First-principles data

[HSE06] Al4ZrSiO10 (Amm2): direction-averaged hole mass mh (harmonic mean) = 1.234 mₑ
[r2SCAN] La3ZnO (lanthanum zinc oxide) (Imma), neutral La on the Zn site (La_Zn), cell size N_atoms = 30: average displacement of first-nearest-neighbor atoms away from the defect site = 0.032 Å, largest displacement of a host atom = 0.121 Å